First-principles data

crystal, system, method, remark, result
gas-phase formation of AlH(CH3)Br and CH4 from AlH(CH3)2 and HBr by protonolysis, -, PBE0-D3(BJ)//ωB97X-D3(BJ), -, molar reaction enthalpy ΔrH at T = 298 K -168.6 kJ mol⁻¹
bimolecular gas-phase insertion step SiHCl + Pt(CH3)2(CO)2 → Pt(SiHClCH3)(CH3)(CO)2, -, r2SCAN-D4//ωB97X-D3(BJ), the same calculation in ωB97M-V missed its lab check on transition metals' reaction enthalpies, molar reaction enthalpy ΔrH at T = 298 K -299.2 kJ mol⁻¹
gas-phase formation of SiF3SCH3 and HF from SiF4 and CH3SH by protonolysis, -, CCSD(T)//ωB97X-D3(BJ), -, molar reaction enthalpy ΔrH at T = 298 K 93.9 kJ mol⁻¹
the gas-phase oxidative addition Rh(C2H4)(acac) + N2H4 → Rh(C2H4)(acac)(NH2)2, acac: acetylacetonate, PW6B95-D3(BJ)//ωB97X-D3(BJ), the same calculation in ωB97M-V missed its lab check on transition metals' reaction enthalpies, molar reaction enthalpy ΔrH at T = 298 K -98.7 kJ mol⁻¹
abstraction reaction OH + Ir(Me-amd)(CO)2 → H2O + Ir(CH3NC(CH3)NCH2)(CO)2 (gas phase), "Me-amd: N,N'-dimethylacetamidinate", PBE0-D3(BJ)//ωB97X-D3(BJ), the same calculation in ωB97M-V missed its lab check on transition metals' reaction enthalpies, molar reaction enthalpy ΔrH at T = 298 K -124.8 kJ mol⁻¹
gas-phase formation of CH3Si(CH3)2PH2 and HCl from SiCl(CH3)3 and PH3 by protonolysis, -, ωB97M-V//ωB97X-D3(BJ), -, molar reaction enthalpy ΔrH at T = 298 K 95.5 kJ mol⁻¹; reaction Gibbs energy ΔrG at 100 °C and 1 bar 93.6 kJ mol⁻¹; reaction Gibbs energy ΔrG at 200 °C and 1 bar 92.9 kJ mol⁻¹; reaction Gibbs energy ΔrG at 300 °C and 1 bar 92.1 kJ mol⁻¹; reaction Gibbs energy ΔrG at 400 °C and 1 bar 91.1 kJ mol⁻¹
gas-phase reaction Hf(CH3O)(MeCp)2(CH3) + Si(O)(OSiH3)2 → Hf(OSi(CH3)(OSiH3)2)(CH3O)(MeCp)2, "second reactant: a molecular model of a silanone, which is an Si=O; surface modeled: silica", r2SCAN-D4//ωB97X-D3(BJ), not checked against measurements, molar reaction enthalpy ΔrH at T = 298 K -388.1 kJ mol⁻¹
gas-phase formation of SiBr2(OH)2 and HBr from SiBr3OH and H2O by protonolysis, -, ωB97M-V//ωB97X-D3(BJ), -, molar reaction enthalpy ΔrH at T = 298 K -29.4 kJ mol⁻¹; reaction Gibbs energy ΔrG at 100 °C and 1 bar -29.1 kJ mol⁻¹; reaction Gibbs energy ΔrG at 200 °C and 1 bar -29.2 kJ mol⁻¹; reaction Gibbs energy ΔrG at 300 °C and 1 bar -29.4 kJ mol⁻¹; reaction Gibbs energy ΔrG at 400 °C and 1 bar -29.7 kJ mol⁻¹
the gas-phase abstraction Rh(Me-amd)(CO)2 + F → Rh(CH3NC(CH2)NCH3)(CO)2 + HF, "Me-amd: N,N'-dimethylacetamidinate", PBE0-D3(BJ)//ωB97X-D3(BJ), the same calculation in ωB97M-V missed its lab check on transition metals' reaction enthalpies, molar reaction enthalpy ΔrH at T = 298 K -161.3 kJ mol⁻¹
gas-phase abstraction Ru(C2H5)Cp(CO)2 + F → Ru(C2H4)Cp(CO)2 + HF, -, ωB97M-V//ωB97X-D3(BJ), this method missed its lab check on transition metals' reaction enthalpies, molar reaction enthalpy ΔrH at T = 298 K -177.7 kJ mol⁻¹; reaction Gibbs energy ΔrG at 100 °C and 1 bar -188.1 kJ mol⁻¹; reaction Gibbs energy ΔrG at 200 °C and 1 bar -191.2 kJ mol⁻¹; reaction Gibbs energy ΔrG at 300 °C and 1 bar -194.4 kJ mol⁻¹; reaction Gibbs energy ΔrG at 400 °C and 1 bar -197.7 kJ mol⁻¹
gas-phase abstraction Rh(EtCp)(CO)2 + NH2 → Rh(cyclo[C(CHCH3)CHCHCHCH])(CO)2 + NH3, -, r2SCAN-D4//ωB97X-D3(BJ), the same calculation in ωB97M-V missed its lab check on transition metals' reaction enthalpies, molar reaction enthalpy ΔrH at T = 298 K -88.4 kJ mol⁻¹
ligand-exchange pathway from TiH2F2 + AlH3 to TiH3F + AlH2F in the gas phase, -, CCSD(T)//ωB97X-D3(BJ), not checked against measurements, molar reaction enthalpy ΔrH at T = 298 K 43.6 kJ mol⁻¹
vapor-phase abstraction reaction of Ti(CH3)Cl3 with oxygen atoms producing Ti(CH2)Cl3 and OH, -, r2SCAN-D4//ωB97X-D3(BJ), the same calculation in ωB97M-V missed its lab check on transition metals' reaction enthalpies, molar reaction enthalpy ΔrH at T = 298 K -36.9 kJ mol⁻¹
the gas-phase oxidative addition Ru(cymene) + HF → RuH(cymene)F, cymene: p-cymene, ωB97M-V//ωB97X-D3(BJ) (ωB97X-V for some structures), this method missed its lab check on transition metals' reaction enthalpies, molar reaction enthalpy ΔrH at T = 298 K -171.4 kJ mol⁻¹; reaction Gibbs energy ΔrG at 100 °C and 1 bar -112.2 kJ mol⁻¹; reaction Gibbs energy ΔrG at 200 °C and 1 bar -95.8 kJ mol⁻¹; reaction Gibbs energy ΔrG at 300 °C and 1 bar -79.4 kJ mol⁻¹; reaction Gibbs energy ΔrG at 400 °C and 1 bar -63.0 kJ mol⁻¹
the gas-phase ligand exchange Ga(CH3)3 + Al(N(CH3)2)3 → Ga(N(CH3)2)(CH3)2 + Al(N(CH3)2)2(CH3), -, r2SCAN-D4//ωB97X-D3(BJ), not checked against measurements, molar reaction enthalpy ΔrH at T = 298 K 10.3 kJ mol⁻¹
addition reaction WOF4 + HCOOH → W(HCOO)(OH)F4 in the gas phase, -, ωB97M-V//ωB97X-D3(BJ), not checked against measurements; a species has a lower isomer, molar reaction enthalpy ΔrH at T = 298 K 7.6 kJ mol⁻¹; reaction Gibbs energy ΔrG at 100 °C and 1 bar 60.0 kJ mol⁻¹; reaction Gibbs energy ΔrG at 200 °C and 1 bar 75.0 kJ mol⁻¹; reaction Gibbs energy ΔrG at 300 °C and 1 bar 89.8 kJ mol⁻¹; reaction Gibbs energy ΔrG at 400 °C and 1 bar 104.5 kJ mol⁻¹
gas-phase abstraction ScCp2Cl + SiH3 → ScCp2 + SiH3Cl, -, ωB97M-V//ωB97X-D3(BJ), this method missed its lab check on transition metals' reaction enthalpies, molar reaction enthalpy ΔrH at T = 298 K 18.8 kJ mol⁻¹; reaction Gibbs energy ΔrG at 100 °C and 1 bar 17.8 kJ mol⁻¹; reaction Gibbs energy ΔrG at 200 °C and 1 bar 18.2 kJ mol⁻¹; reaction Gibbs energy ΔrG at 300 °C and 1 bar 18.7 kJ mol⁻¹; reaction Gibbs energy ΔrG at 400 °C and 1 bar 19.3 kJ mol⁻¹
gas-phase reaction Ru(C2H5)Cp(CO)2 + SiCl(OSiH3)3 → Ru(C2H5)Cl(CO)2 + Si(OSiH3)3(cyclo[CHCHCHCHCH]), second reactant: a molecular model of a chloride; surface modeled: silica, PW6B95-D3(BJ)//ωB97X-D3(BJ), not checked against measurements, molar reaction enthalpy ΔrH at T = 298 K 163.1 kJ mol⁻¹
oxygen atom transfer between IrH(CO)3 and N2O to give IrH(O)(CO)3 and N2 in the gas phase, -, PBE0-D3(BJ)//ωB97X-D3(BJ), "the same calculation in ωB97M-V missed its lab check on transition metals' reaction enthalpies; a species has a lower, rearranged form", molar reaction enthalpy ΔrH at T = 298 K -32.7 kJ mol⁻¹
the gas-phase ligand exchange TiI4 + Ga(CH3)3 → Ti(CH3)I3 + Ga(CH3)2I, -, r2SCAN-D4//ωB97X-D3(BJ), not checked against measurements, molar reaction enthalpy ΔrH at T = 298 K 1.1 kJ mol⁻¹
protonolysis reaction GaF3 + (CH3)3CNH2 → Ga((CH3)3CNH)F2 + HF in the gas phase, -, CCSD(T)//ωB97X-D3(BJ), -, molar reaction enthalpy ΔrH at T = 298 K 11.4 kJ mol⁻¹
gas-phase oxidative addition of CH3CH2I to Cu(acac) to give Cu(C2H5)(acac)I, acac: acetylacetonate, PW6B95-D3(BJ)//ωB97X-D3(BJ), the same calculation in ωB97M-V missed its lab check on transition metals' reaction enthalpies, molar reaction enthalpy ΔrH at T = 298 K -62.9 kJ mol⁻¹
the gas-phase ligand exchange MoHF5 + AlH3 → MoH2F4 + AlH2F, -, PBE0-D3(BJ)//ωB97X-D3(BJ), "not checked against measurements; a species has a lower, rearranged form", molar reaction enthalpy ΔrH at T = 298 K -130.3 kJ mol⁻¹
the gas-phase silylation Pt(CH3)2(cod) + Si2Cl6 → Pt(SiCl3)(CH3)(cod) + SiCl3CH3, "cod: 1,5-cyclooctadiene", ωB97M-V//ωB97X-D3(BJ), not checked against measurements, molar reaction enthalpy ΔrH at T = 298 K -162.6 kJ mol⁻¹; reaction Gibbs energy ΔrG at 100 °C and 1 bar -165.0 kJ mol⁻¹; reaction Gibbs energy ΔrG at 200 °C and 1 bar -166.1 kJ mol⁻¹; reaction Gibbs energy ΔrG at 300 °C and 1 bar -167.2 kJ mol⁻¹; reaction Gibbs energy ΔrG at 400 °C and 1 bar -168.5 kJ mol⁻¹